Calculated properties

| compound | space group | case | functional | remark | result |
|---|---|---|---|---|---|
| aminated monoclinic HfO2(001), with 3.8 bridging NH2 and 3.8 bridging OH per nm² | - | F atom (bonded to Hf of the surface; accepting an H bond from N; one of 2 alike) of reacted XeF2 (split into Xe (with no bond to the surface) and 2 × F (on Hf)), coverage 0.95 per nm² | r2SCAN ΔSCF on r2SCAN+rVV10 geometries | not checked against measurements; the surface is metastable, as it has a lower form; other products may be lower | core-level F 1s binding-energy shift (relative to F bonded to Xe in gaseous XeF2) -3.58 eV; initial-state part of the F 1s shift (relative to F bonded to Xe in gaseous XeF2) -2.52 eV; final-state (screening) part of the F 1s shift (relative to F bonded to Xe in gaseous XeF2) -1.06 eV |
| hydroxyl-covered monoclinic ZrO2(001) with 7.5 bridged OH groups per nm² | - | band of the O-H stretch of OH bonded to two Zr (one mode per cell) at the reacting site before the step O-H* + SiMe3(NMe2) → O-SiMe3* + HNMe2, A_cell = 1.1 nm² | rev-vdW-DF2 | not checked against measurements | infrared intensity (per cell, field normal to the surface) 9.6 km/mol |
| molybdenum mononitride | #62 | Bi_N | RPBE on r2SCAN geometries | not checked against measurements; the perfect host can distort, which makes this less sure | solution energy (against bulk Bi and N2) 10.02 eV |
| gallium arsenide | #216 | interstitial H at the As core of the perfect 60° dislocation, Burgers vector 1/2⟨110⟩, line along ⟨110⟩, glide plane (111), core structure: glide set, with a 5/7 ring and a single period, one defect per 16.0 Å of line | r²SCAN | this method missed its lab check in Si; includes the potential of a charged line, which depends on the cell | binding energy to the dislocation (positive if they attract, charge +1) 1.34 eV |
| a-In-Zn-O (cation ratio In:Zn = 1:2) | - | O atom (bonded to 3 In and 1 Zn; to 2 In and 2 Zn without the defect; 1.91 Å from the defect) at an O vacancy holding two H (charge +2; as one H on metal and a hydroxyl; the missing O was bonded to 1 In and 3 Zn; nearest metals Zn at 1.7 Å, In at 1.9 Å, Zn at 2.2 Å, Zn at 2.7 Å and In at 3.3 Å) | r²SCAN | such values missed their lab check; a learned potential made the glass | quadrupole coupling C_Q of ¹⁷O 2.85 MHz; field-gradient asymmetry η 0.83 |
| Pca2₁ Hf0.25Zr0.75O2 with 12.5% Sc on cation sites, compensated by vacancies on 3.12% of O sites | - | unstressed, one Zr21Hf7Sc4O62 SQS, +P to −P along the lowest unconstrained path located, 32 f.u. switched | LDA | not checked against measurements; its saddle is one of uniform reversal | switching barrier 9.2 meV per formula unit |
| α-quartz silica | #154 | nearest-neighbor S_O–O_i pair, charge +1, spin 1/2, about C1 symmetry, nucleus: O with 2 Si at 1.59 to 1.63 Å, 2.93 Å from the atom with the most spin | DD-PBE0 on HSE06 geometries | - | isotropic ¹⁷O hyperfine coupling a -2.21 MHz; axial ¹⁷O hyperfine coupling b (A∥ = a + 2b) -2.21 MHz; quadrupole coupling eQVzz/h of ¹⁷O -5.09 MHz; net spin on the atom (in its Voronoi cell) 0.012 electrons |
| Si(100)-(2×1), with one Br on each dimer atom | - | one impact of a neutral 25 eV He atom, incident along the normal, aimed at a point 0.1 Å from the highest Si atom, on a line that passes 0.77 Å from Br 2.1 Å above the top and 0.10 Å from Si at the top, slab at 0 K | r2SCAN molecular dynamics | not checked against measurements; the slab is thin for this impact; one trajectory, not a mean | kinetic energy of the transmitted He 16.89 eV; share of its energy that the transmitted He keeps 67.6 %; exit angle of the transmitted He (from the normal) 37 degrees; scattering angle of the transmitted He (from its incident direction) 37 degrees |
| low-density amorphous InGaZnO4 (4.75 g/cm³) | - | In atom (neighbours O at 2.08, 2.09, 2.10, 2.20 and 2.27 Å; nearest metal Zn at 3.04 Å; 4.8 Å from the defect) at an O vacancy holding one H (charge 0; as H on metal; the missing O was bonded to 2 In and 1 Ga; nearest metals Ga at 1.8 Å, In at 2.3 Å, Zn at 2.9 Å, In at 3.0 Å and Ga at 3.1 Å) | HSE06 on r2SCAN geometries | a learned potential made the glass; this form is never the stable one in HSE06 | net s spin on the atom (in its PAW sphere) 0.007 electrons; net p spin on the atom (in its PAW sphere) 0.003 electrons; net d spin on the atom (in its PAW sphere) 0.000 electrons |
| a shorted capacitor of tetragonal (P4mm) PbTiO3 (001) on SrO-ended SrRuO3(001) and under Pd(001) | - | 17 cation planes thick, ending in TiO2, cubic perovskite SrRuO3 and fcc Pd strained to fit the film, abrupt single-domain model, polarized away from the top interface, planes counted from the interface that the polarization points away from | r2SCAN+rVV10 | not checked against measurements | mean cation Bader charge in cation plane 1 2.23 e; mean cation Bader charge in cation plane 2 1.44 e; mean cation Bader charge in cation plane 3 2.30 e; mean cation Bader charge in cation plane 4 1.43 e; mean cation Bader charge in cation plane 5 2.31 e; mean cation Bader charge in cation plane 6 1.43 e |
| ordered Mg0.125Zn0.875Se | #216 | F_Se, site 16e of an ordered alloy, neighbours 3×Zn and 1×Mg, ⟨d⟩ = 2.47 Å | DD-RSH-CAM | this method missed its lab check | highest stable charge 1 e; lowest stable charge -1 e |
| decomposition of N2H4* to NH2NH* + H* over Ru(10-15) in the presence of coadsorbed cyclopentadienyl (Cp) at 1.8 nm⁻² | - | lateral cell area: 1.69 nm² | rev-vdW-DF2 | this method missed its lab check on clean surfaces' barriers | activation barrier from the adsorbed reactant 0.64 eV; reverse activation barrier from the separately adsorbed products 1.23 eV |
| Mo(PF3)6 (g) + 2 N2O (g) = Mo (s) + 2 POF3 (g) + 4 PF3 (g) + 2 N2 (g) | - | - | RPBE//rev-vdW-DF2 | this method missed its lab check, putting depositions too far uphill | electronic reaction energy -4.09 eV; reaction free energy with each gas at 1 bar (200 °C) -8.37 eV; reaction free energy with each gas at 1 bar (300 °C) -9.17 eV; reaction free energy with each gas at 1 bar (400 °C) -9.97 eV |
| CuAu-I ordered In0.5Ga0.5As | - | nearest-neighbor S_As–V_As pair, In and Ga in alternate (001) planes (the real alloy is mostly random), charge 0, atom: S with 2 Ga at 2.41 to 2.42 Å and 1 In at 2.58 Å, part of the defect | PBEsol ΔSCF on r2SCAN geometries | such values missed their lab check, which had only other elements; one k-point can split like atoms by about 0.3 eV | core-level S 2p binding-energy shift (relative to S on As's site at charge +1) -0.61 eV |
| a shorted capacitor of wurtzite Al0.67Sc0.33N (0001) between Mo(110) electrodes | - | 8 cation planes thick, ordered alloy with zigzag chains of the rarer cation, bcc Mo strained to fit the film, abrupt single-domain model, polarized from bottom to top, with one N vacancy in the layer of cation plane 2 from the bottom, one per 83 Å², neutral cell | RPBE on r2SCAN+rVV10 geometries | not checked against measurements | vacancy formation energy (relative to N2 at 0 K, uncorrected) 3.38 eV |
| Si2H6 adsorbed on Si-terminated MnP-structured RhSi(011) (b < a < c) precovered with 8.8 Cl nm⁻² | - | lateral cell area: 1.58 nm² | rev-vdW-DF2 | an adsorbed state may be short-lived | longest Si-H bond length within the adsorbate 1.50 Å; Si-Si bond length within the adsorbate 2.35 Å |
| amorphous In2O3 | - | O atom (bonded to 3 In; 3.79 Å from the defect) at an O vacancy holding one H (charge -1; as H on metal; the missing O was bonded to 3 In; nearest metals In at 1.7 Å, In at 1.9 Å, In at 2.2 Å, In at 3.3 Å and In at 3.7 Å) | HSE06 on r2SCAN geometries | such values missed their lab check; a learned potential made the glass; the structure isn't a minimum in HSE06; it may ionize in a larger cell; metals trap two of the electrons, and in HSE06 such forms are almost never as stable as charge +1 | quadrupole coupling C_Q of ¹⁷O 5.61 MHz |
| pre-reaction complex for the gas-phase abstraction reaction IrCl3 + SiCl3 → IrCl2 + SiCl4 | - | multiplicity = 4 | r2SCAN-D4//ωB97X-D3(BJ) | not checked against measurements; strong spin-orbit coupling is left out | enthalpy at 298 K relative to the separated reactants -205.7 kJ/mol |
| wet-etch step in which H3PO4 and H3O⁺ in water jointly break the Si-O bond of the SiO2 cluster model Si(OH)2F-OSi(OH)3 | - | 1 M pre-complexed etchant, +3 explicit H2O, associative route | LC-ωPBE-D3(BJ)/SMD//B3LYP-D4 | this method missed its lab check; the change with temperature is unreliable | log10 of the Eyring rate per bond in s⁻¹ (80 °C, 1 mol/L of preassociated etchant) 1.9; log10 of the Eyring rate per bond in s⁻¹ (160 °C, 1 mol/L of preassociated etchant) 1.6 |
| 4H-silicon carbide | - | Os_Si, 4H polytype, charge +2, spin 1, on the quasi-cubic site of Si, about C3v symmetry, nucleus: C with 4 Si at 1.88 to 1.92 Å, 3.1 Å from the atom with the most spin | r2SCAN on HSE06 geometries | in a test radical the isotropic part was over 25% off the all-electron value | isotropic ¹³C hyperfine coupling a -2.05 MHz; axial ¹³C hyperfine coupling b (A∥ = a + 2b) 0.39 MHz |
| diffusion of the Si self-interstitial along the coincidence interface of B20 CoSi(001) with Ti(0001) | - | matched at 6:15 surface cells, rotated by 0°, Ti strained by 3.4% and -0.5% | RPBE | the same calculation in r2SCAN missed its lab check; an idealized interface; metastable, as the host can rebuild around the defect; not relaxed in its magnetic state; may depend on the cell's width; the interface was relaxed in a higher electronic state | migration barrier (along [100]) 2.46 eV |
| alpha-tin monoxide | - | nearest-neighbor H_i–H_i pair, charge 0, C4v symmetry, local vibrational mode: the 2nd highest of 3, mainly a rattling of the whole H2 molecule | r²SCAN | rough, as the stretch pulls hard on its neighbours | isotope shift of the harmonic wavenumber (D in place of H at both of the defect's H) -242.2 cm-1; harmonic H/D wavenumber ratio (D in place of H at both of the defect's H) 1.396 |
| O/TiN(111) (1 ML in bulk-continuation N sites, 1/3 of the O present as OH) | - | Cl atom (in Cl3Ti; bonded to Ti; one of 3 alike) of the adsorbed product of the step O-H* + TiCl4 → O-TiCl3* + HCl, surface coverage 1.08 nm⁻² | PBEsol ΔSCF on r2SCAN+rVV10 geometries | not checked against measurements; an idealized termination; the product may have lower forms | core-level Cl 2p3/2 binding-energy shift (relative to Cl bonded to Ti in gaseous TiCl4, after adding the adsorbate-free surface's work function) -4.52 eV |
| wurtzite GaN with Mg on 25% of the cation sites and Ge on 25% of the cation sites | - | stress-free, one quasi-random Ga24Mg12Ge12N48 cell, uniform polarization reversal through the layered hexagonal structure | PBEsol | the same calculation in r2SCAN+rVV10 missed its lab check; real films switch at far lower fields | intrinsic coercive field from the path's steepest slope (forward) 36.9 MV/cm; intrinsic coercive field from the path's steepest slope (backward) 34.9 MV/cm |
| neutral Si–N hydrolysis of SiF3-N(SiH3)2 (Si3N4 cluster model) in water | - | associative mechanism in pure water, 2 extra explicit H2O, alternative to the lowest-energy path found | ωB97M-V/C-PCM//B3LYP-D4 | this method missed its lab check; ωB97M-V's Si-N barriers are far below those from measured etch rates | Gibbs energy barrier at 25 °C (largest rise from the reactants or any minimum reached first) 46.3 kJ/mol |
| wurtzite AlN | P63mc | Ru on Al's site, charge -2, spin 3/2, about C3v symmetry, nucleus: Al with 4 N at 1.82 to 1.91 Å, 3.27 Å from the atom with the most spin, mean of 3 alike | PBEsol on HSE06 geometries | - | quadrupole coupling eQVzz/h of ²⁷Al -5.33 MHz; net spin on the atom (in its Voronoi cell) 0.012 electrons |
| ligand dissociation (Al(CH3CH(CH2)CH3)3Cl* → Al(CH3CH(CH2)CH3)2Cl* + CH3CH(CH2)CH3*) on the Al termination of Ni2Al3(10-11) | - | - | r2SCAN+rVV10//rev-vdW-DF2 | this method puts whole depositions too far uphill | reaction energy (each species adsorbed separately) -0.87 eV |
| O vacancy with 2 neighboring O replaced by 2 N, near the a-HfO2/a-SiO2 interface | - | 1.2 Å deep in a-HfO2, measured from interface 1 | HSE06 | one site in one model; a metastable level; involves a charge at which two N have bonded as N2 or its anion; a nearby site is lower; a lower state of another sort isn't counted; the defect moves or rebonds away from this site; includes a wider rearrangement of the stack; an unsure charge correction; this method missed its lab check | transition level above valence band of amorphous HfO2 (+4/+3) 2.65 eV |
| one He atom on free-standing monolayer 1H-WSe2 with one Se vacancy in the upper face | - | at the transition state for passing through | r2SCAN+rVV10 | - | harmonic wavenumber of the guest with the sheet held still (highest mode) 895 cm-1; harmonic wavenumber of the guest with the sheet held still (2nd highest mode) 834 cm-1; imaginary wavenumber along the path with the sheet held still 162 cm-1 |
| hexagonal La2O3 | P-3m1 | S migration by the interstitial mechanism, path: the lowest for long-range travel within one plane, charge +2 | PBEsol | a rival form or path lies close; not checked against measurements | lowest principal value of the saddle's elastic dipole less the ground state's orientation average (positive if it expands the crystal) -7.6 eV; middle principal value of the saddle's elastic dipole less the ground state's orientation average (positive if it expands the crystal) 4.6 eV; highest principal value of the saddle's elastic dipole less the ground state's orientation average (positive if it expands the crystal) 21.3 eV |
| single Au adatom at an A step (with a square microfacet) of Re(0001) | - | - | transition-state theory on RPBE with r2SCAN+rVV10's prefactor | the same calculation in r2SCAN+rVV10 missed its lab check on barriers; only a scale, as the barrier is under 3 kT | rate per path of descending the step by a hop (100 °C) 7.7e+10 s⁻¹; rate per path of descending the step by a hop (250 °C) 1.7e+11 s⁻¹; rate per path of descending the step by a hop (400 °C) 2.6e+11 s⁻¹ |
| reaction 4 TiCpCl3(g) + 30 H2(g) → Ti(s) + 3 TiCl4(g) + 20 CH4(g) | - | - | ωB97M(2) with measured sublimation enthalpies | the same calculation in ωB97M-V missed its lab check | reaction enthalpy at 298 K -16.41 eV |